DFT results

- baddeleyite-type hafnia, Ru interstitial defect, net spin 0 μB at charge 0 and 1 μB at charge -1, in a metastable form at charge -1: hybrid DFT (HSE06) (remark: one charge is never the lowest (negative U); such values missed their lab check) lattice relaxation energy in charge state 0, starting from the relaxed structure of charge state -1 0.58 eV, S (q = 0, from the q = -1 geometry) 16, effective phonon energy at charge 0, 0/-1 configuration coordinate 24 meV, effective phonon energy at charge -1, 0/-1 configuration coordinate 22 meV